{"formula": "CdAl2SnO6", "sg": "R3", "case": "neutral Al-on-Sn antisite, 40-atom cell", "xc": "mBEEF", "total magnetic moment per cell [μB]": 1, "highest spin magnetic moment among all atomic sites [μB]": 0.083}
{"formula": "GeCu2O4", "sg": "Fddd", "case": "Mo substituting for Ge, 1 in 4", "xc": "r²SCAN", "total magnetic moment per cell [μB]": 0.000, "highest spin magnetic moment among all atomic sites [μB]": 0.581}
{"formula": "half-Heusler TiPtGe", "sg": "F-43m", "case": "Lu substituting for Pt, 6.25% Lu", "xc": "GGA-PBEsol", "remark": "doubtful: the cell's symmetry or starting geometry may have kept it from a lower structure", "total magnetic moment per cell [μB]": 3, "highest spin magnetic moment among all atomic sites [μB]": 0.599}
{"formula": "Ti3Cu2O8", "sg": "C2/m, monoclinic", "case": "neutral vacant Ti site (Va_Ti) (site 1 of 2), 26 atoms per supercell", "xc": "r²SCAN+D3(BJ)", "remark": "not the ground state", "total magnetic moment per cell [μB]": 0.057, "highest spin magnetic moment among all atomic sites [μB]": 0.030}